Calculated properties

* •N≡Si2Ga dangling bond with an added H, near the interface of Si₃N₄ on polar-face GaN, 1.4 Å into the amorphous Si3N4 from interface 1, the Ga face, (0001), of GaN against Si3N4: DFT-r2SCAN (remark: one site in one model; a lower structure may be missing; not checked against measurements) passivation reaction energy (negative if exothermic) exchanging atoms with H2 molecules (Fermi level at mid-gap of GaN) -1.33 eV
* gaseous Mg(SH), name: (sulfanyl)magnesium: G0W0@ωB97X-D3(BJ)//ωB97X-D3(BJ) (remark: not checked against measurements) binding energy of occupied level 1 (counted from the highest, with levels of like energy grouped) 7.5 eV, binding energy of occupied level 2 (counted from the highest, with levels of like energy grouped) 9.2 eV, binding energy of occupied level 3 (counted from the highest, with levels of like energy grouped) 10.2 eV, binding energy of occupied level 4 (counted from the highest, with levels of like energy grouped) 10.7 eV, binding energy of occupied level 5 (counted from the highest, with levels of like energy grouped) 13.3 eV, binding energy of occupied level 6 (counted from the highest, with levels of like energy grouped) 21.3 eV
* isolated Zr adatom at the A step of stepped Ag(111) (square microfacet): transition-state theory on RPBE with r2SCAN+rVV10's prefactor (remark: the same calculation in r2SCAN+rVV10 missed its lab check on barriers; the adatom is metastable, as it's lower once it enters or rearranges the surface; functionals disagree on its spin; only a scale, as the barrier is under 3 kT) rate per path of hopping on the terrace (25 °C) 2.7e+11 s⁻¹, rate per path of hopping on the terrace (100 °C) 3.9e+11 s⁻¹, rate per path of hopping on the terrace (250 °C) 5.7e+11 s⁻¹, rate per path of hopping on the terrace (400 °C) 7.1e+11 s⁻¹
* a-GaZnO (Ga:Zn = 1:1), Ga atom (bonded to 4 O; 3.67 Å from the defect) at interstitial H (charge -1; as a hydroxyl; nearest metals Ga at 2.5 Å, Ga at 2.6 Å, Zn at 2.6 Å, Zn at 2.9 Å and Zn at 3.4 Å): HSE06 on r2SCAN geometries (remark: such values missed their lab check; a learned potential made the glass; metals trap two of the electrons; includes a lasting rearrangement of the glass) quadrupole coupling C_Q of ⁷¹Ga 17.0 MHz